TiN/o-Hf0.5Zr0.5O2/TiN stack in short circuit ((001)-oriented Pca2_1 film, Ti-terminated (111) electrodes), 8 cation planes thick, ordered alloy, rock-salt TiN strained to fit the film, abrupt single-domain model, polarization counted from cubic fluorite, with 1/2 O removed for each outermost cation at its top interface, at the bottom electrode by RPBE on r2SCAN+rVV10 geometries (remark: the same calculation in r2SCAN+rVV10 missed its lab check; includes any change in the interface's bonding) -> n-type SBH difference between polarization states (away from minus toward the electrode) 0.53 eV